Calculations on a neutral silicon-on-platinum antisite defect (Si_Pt) (12-fold site) in SrPt3Si2 in #194 (36-atom cell) with PBEsol (remark: doubtful) yield a DOS within ~0.4 eV of E_F of 0.378 states/eV per atom.
Calculations on substitutional platinum on the palladium site (Pt_Pd) (site 3 of 4) in TiPd9Al2 in #123 (1 in 36) with r2SCAN-L yield a DOS within ~0.4 eV of E_F of 0.622 states/eV per atom.
With r2SCAN, we obtain for Sn substituting for In (9-fold site) in La5In3O in Fmmm (1 in 12) a DOS within ~0.4 eV of E_F of 0.845 states/eV per atom.
Calculations on a neutral missing iron atom (V_Fe) (next to 4 Al, 2 Fe and 2 Ga) in Fe5GaAl2 in #139 (32-atom cell) with r2SCAN (remark: doubtful: it relaxed to a cell whose proportions differ from the given one's by over 8%) yield a DOS within ~0.4 eV of E_F of 0.622 states/eV per atom, a DOS spin polarization near E_F of -41.02 %, a M_tot per cell of 45.36 Bohr magnetons and a maximum local spin moment of 2.781 Bohr magnetons.